Calculations on GeSiO4 (space group Cmmm) (-0.8% biaxial strain in the (010) plane) with DFT-r2SCAN yield a computed smallest valence-to-conduction band gap at the same k-point of 4.175 eV.

Calculations on monoclinic Cd4S3Se (space group #8) with DFT (LDA) yield a computed smallest valence-to-conduction band gap at the same k-point of 0.986 eV.